## gaseous SnHI, name: hydridoiodotin
G0W0@ωB97X-D3(BJ)//ωB97X-D3(BJ) results
remark: not checked against measurements
electron binding energy of occupied level 2, numbered downward from the highest with degenerate levels taken together: 9.9 eV
electron binding energy of occupied level 3, numbered downward from the highest with degenerate levels taken together: 11.1 eV
electron binding energy of occupied level 4, numbered downward from the highest with degenerate levels taken together: 15.5 eV
electron binding energy of occupied level 5, numbered downward from the highest with degenerate levels taken together: 20.9 eV

## amorphous gallium-zinc oxide (1:5 Ga:Zn), Zn atom (bonded to 4 O; 3.44 Å from the defect) at an O vacancy (charge +2; the missing O was bonded to 1 Ga and 3 Zn; nearest metals Zn at 2.3 Å, Zn at 2.4 Å, Zn at 2.5 Å, Ga at 3.1 Å and Zn at 3.4 Å)
DFT (r2SCAN) results
remark: not checked against measurements; a learned potential made the glass; includes a lasting rearrangement of the glass; without the cell's charged background, about 0.2 eV higher per unit of positive charge; with the core hole its sign may differ
initial-state Zn 1s core-level shift (CLS) from the mean Zn binding energy in the defect-free film: 0.02 eV
initial-state zinc 1s core-electron binding energy minus that of the same atom without the defect: -0.01 eV

## fluorinated α-Al2O3(0001), θ(F) = 10.2 nm⁻², ligand transfer F* + SnCl4 → Cl* + SnFCl3, which hands Cl to a top Al atom (originally bonded to 2 O and 2 F), in-plane supercell area: 1.37 nm2
r2SCAN+rVV10 results
remark: this method missed its lab check on barriers; a higher saddle may lie on the way; no saddle was found; the barrier from the intact adsorbed state is unknown; the starting site has a lower form
activation energy from the initial state: 0.00 eV
Ea,overall (largest rise from any state to a later one, incl. desorption): 1.19 eV

## amorphous Ga-Zn oxide (Ga:Zn = 1:1), O atom (neighbours Ga at 1.81 Å (which has 4 O), Zn at 1.98 Å (4 O), Zn at 2.01 Å (4 O); 3.98 Å from the defect) at interstitial H (charge -1; as H on metal; nearest metals Zn at 1.6 Å, Zn at 2.0 Å, Zn at 3.2 Å, Ga at 3.2 Å and Zn at 3.5 Å)
HSE06 ΔSCF on r2SCAN geometries results
remark: not checked against measurements; a learned potential made the glass; usually not the lowest form at this charge; without the cell's charged background, about 0.2 eV higher per unit of positive charge
O 1s XPS binding energy shift vs. the mean over O atoms in the defect-free film: -0.59 eV